DFT results

Within hybrid DFT (HSE06), a (112̄0) thin film of GaCuMn (about 8 Å thick) is found to have a density of states within about 0.2 eV of the Fermi level of 0.306 states/eV per atom, a spin polarisation near the Fermi level of -28.31 % and a largest spin moment on one atom of 4.195 μB. Within hybrid DFT (HSE06), a neutral Ce vacancy in CeOsSi3 (I4mm) (25-atom cell, from the pure elements) (remark: doubtful: it includes the strain energy of another functional's geometry) is found to have a defect formation energy of 5.47 eV. Within DFT (r2SCAN), a (101̄0)-oriented Al₂Ga₃SbN₃As₃ surface (#157) (10.3 Å film) is found to have an electron affinity of 3.99 eV. The (100) surface of Nb8Ir (I4/mmm) (4.8 Å film) was studied in r²SCAN+SOC, where its surface energy equals 2.79 J/m². Ge substituting for Al in NiAl2O4 (Fd-3m) (1 in 16) was studied in r²SCAN+rVV10, where its net spin moment of the cell equals 15 μB. The (1 0 0) surface plane of Gd₂CuO₄ (gadolinium cuprate) (#139) (3.9 Å film) was studied in DFT (PBEsol), where its net moment equals 2.03 μB per atom. Ni₂Re₅MnY₄Si₈ (#121) was studied in hybrid DFT (HSE06) (remark: doubtful: the cell isn't fully relaxed), where its volume equals 16.4 Å³ per atom. a (1 0 0)-oriented MoTa₃ surface (#12) (4.6 Å film) was studied in PET-MAD-S 1.6 (machine-learned potential), where its surface energy equals 2.70 J/m². The neutral oxygen vacancy (site 4 of 6) in LiH₃Se₂O₆ (#7) (48-atom cell, from the pure elements) was studied in SevenNet-l3i5 (machine-learned potential), where its defect formation energy equals 2.85 eV. The (10-10) surface of Li3SmBi2 (P-3m1) (8.1 Å film) was studied in PET-OMat-S (machine-learned potential), where its surface energy equals 0.72 J/m². Within DFT (r2SCAN), Mg10NiRh7Bi2 (I4/mmm) (far pair) (remark: doubtful) is found to have an interaction energy of the pair (negative for attraction) of 0.000 eV. Within DFT (r2SCAN), the (010) surface of InGa2AsSb2 (Cm) (8.6 Å film) is found to have an ionization potential of 4.85 eV. Within DFT (PBEsol), VTlK₂Se₄ (#121) (remark: doubtful) is found to have a hole mass (harmonic mean over directions) of 0.885 m_e. Within r²SCAN+D3(BJ), CdZnS2 (Pmc21) is found to have a volume of 22.0 Å³ per atom. Sb substituting for Ta (next to 6 N) in Ta2Nb4CN5 (Pmm2) (1 in 8) was studied in DFT (r2SCAN), where its lattice constant a equals 2.889 Å, its lattice constant b equals 2.972 Å, its lattice constant c equals 15.43 Å, its mean distance from the doped site to its 6 nearest neighbours equals 2.377 Å and its change in volume per atom equals 1.016 %. Within DFT (LDA), the neutral oxygen vacancy (site 2 of 3) in Bi₂AgIrO₈ (#10) (24-atom cell) is found to have a density of states within about 0.4 eV of the Fermi level of 0.492 states/eV per atom. The neutral nickel vacancy (next to 4 Fe, 4 Mn and 4 Ni) in Ni₄Fe₃Mn (#10) (32-atom cell, from the pure elements) was studied in DFT (PBEsol), where its defect formation energy equals 2.38 eV. The neutral indium vacancy (site 2 of 3) in In₆P₂As₃Sb (#115) (24-atom cell, from the pure elements) was studied in mBEEF (remark: doubtful: it includes the strain energy of another functional's geometry), where its defect formation energy equals 2.57 eV. A zirconium dopant on a titanium site in W₂Ti (#227) (1 in 8) was studied in DFT (r2SCAN), where its substitution energy equals -0.48 eV. A titanium dopant on an aluminum site in Al₂Pd (#225) (1 in 32) was studied in hybrid DFT (HSE06) (remark: doubtful), where its substitution energy equals 0.98 eV. Within PET-OMat-S (machine-learned potential), Pb₃Cu₂MnSc₃ (#38) is found to have a bulk modulus of 75 GPa. Within r²SCAN+rVV10, Pb3SSe2 (C2/c) is found to have a volume of 28.0 Å³ per atom. Within LAK, NiCo₂PtGe₄ (#6) (remark: doubtful: it includes the strain energy of another functional's geometry) is found to have an energy of formation of -0.08 eV per atom. The (110) surface of V3Ir (Fm-3m) (6.3 Å film) was studied in HISS+SOC, where its calculated band gap equals 0.00 eV. In experiments on bulk V3Ir (A15, Pm-3n), the band gap is 0 eV (a metal, no gap). Within MS1, a (1 1 0)-oriented Zn₃Cu₂Ni surface (#123) (5.6 Å film) is found to have a calculated band gap of 0.00 eV. Within DFT (r2SCAN), the (100) surface of Co3Ga2Ge2 (Immm) (5.8 Å film) is found to have a density of states within about 0.2 eV of the Fermi level of 0.874 states/eV per atom. Neutral platinum on the tungsten site (next to 8 Pt and 4 W) in PtW (#38) (36-atom cell) was studied in DFT (r2SCAN), where its mean outward shift of the defect site's first shell of neighbours equals 0.015 Å and its largest shift of a host atom equals 0.053 Å. a (112̄0)-oriented rhombohedral barium cerate surface (6.2 Å film) was studied in DFT (r2SCAN), where its surface energy equals 0.85 J/m². A phosphorus dopant on a tellurium site (next to 4 Cd) in HgCd₃SeTe₃ (#156) (1 in 12) was studied in DFT (PBEsol), where its calculated gap between filled and empty levels equals 0.000 eV. Within hybrid DFT (HSE06), a neutral O interstitial in Mg2Si (P4/nmm) (24-atom cell, Mg-rich) (remark: doubtful: it includes the strain energy of another functional's geometry) is found to have a defect formation energy of -3.58 eV. Within DFT (PBEsol), Zn₅Cu₄Rh (#123) (remark: without LO-TO splitting) is found to have a top optical phonon of 224 cm⁻¹. Within DFT (PBEsol), Co₈W₃Nb (#115) is found to have a calculated band gap of 0.00 eV.